Task: estimate the LDA result for Co$_2$Pb$_3$Sn [Fmm2] (remark: doubtful: the cell and its end members may not have kept one structure).
Answer: CoSn$_2$–CoPb$_2$ mixing energy (I4/mcm endmembers as reference) 10.25 meV per atom